At the PET-MAD-S 1.6 (machine-learned potential) level, Rb2PtF4Cl2 (I4/mmm) shows an incompressibility of 19 GPa. According to r²SCAN+D3(BJ), Hg₅Se₄Te (R3m) (remark: doubtful: it includes the strain energy of another functional's geometry) has a formation energy per atom of -0.20 eV per atom. At the MACE-MPA-0+D3(BJ) (machine-learned potential) level, InGaS₃ (Cmc2₁) (-1% uniaxial deformation along [100]) shows a V/N of 21.9 Å^3/atom. According to DFT (PBEsol), Ti₃Zn₂Ga (P4/mmm) has a V/N of 14.9 Å^3/atom.